DFT results

r2SCAN+rVV10 gives Ca2 O8 V3 (C2/m) a calculated band gap E_g of 0.39 eV.